Computed values

AgCu2PO4 [P1] was studied in r2SCAN+rVV10, where its density equals 5.89 g/cm³ and its states at Fermi level equals 0.103 per eV per atom.
Within r2SCAN+U+rVV10, Fe9(OH)27·5H2O [P1] is found to have a density of 2.80 g/cm³ and an energy above competing phases of 47 meV/atom.
Within r2SCAN meta-GGA, Ti3CdC2 [R-3m] is found to have a density of 5.81 g/cm³, an energy above competing phases of 39 meV/atom, a cohesive energy of 5.81 eV/atom and a states at Fermi level of 0.39 per eV per atom.
Hf2Ga2N [P3] was studied in r2SCAN meta-GGA, where its density equals 11.25 g/cm³, its energy above competing phases equals 113 meV/atom, its cohesive energy equals 5.59 eV/atom and its states at Fermi level equals 0.39 per eV per atom.
Within r2SCAN meta-GGA, PmScSiO5 [C2/c] is found to have a density of 4.97 g/cm³ and an energy above competing phases of 28 meV/atom.
Na3LuBr6 [C2/m] (non-spin-polarized) was studied in r2SCAN+rVV10, where its density equals 4.15 g/cm³ and its cohesive energy equals 3.57 eV/atom.
Within r2SCAN+U, Li8Mn3Sn4O15 [Cm] is found to have a density of 4.91 g/cm³ and an energy above competing phases of 28 meV/atom.
Within r2SCAN meta-GGA, Fe6Rh2Pt [P-3m1] is found to have a density of 10.42 g/cm³, a cohesive energy of 5.14 eV/atom and a states at Fermi level of 0.74 per eV per atom.
La2ZnO4 [P4/nmm] was studied in r2SCAN meta-GGA, where its density equals 6.71 g/cm³ and its cohesive energy equals 6.01 eV/atom.
Within r2SCAN+U+rVV10, BiNi2AlO6 [Pna21] is found to have a density of 6.78 g/cm³ and an energy above competing phases of 35 meV/atom.
Sc5Si3 [I4/mcm] was studied in r2SCAN meta-GGA, where its density equals 3.28 g/cm³, its cohesive energy equals 5.01 eV/atom and its states at Fermi level equals 0.89 per eV per atom. In experiments on Sc5Si3 (Mn5Si3 type, P63/mcm), the density is 3.3 g/cm³.
Ca3SiSe5 [Pnma] was studied in r2SCAN meta-GGA, where its density equals 3.49 g/cm³, its energy above competing phases equals 93 meV/atom and its cohesive energy equals 4.25 eV/atom.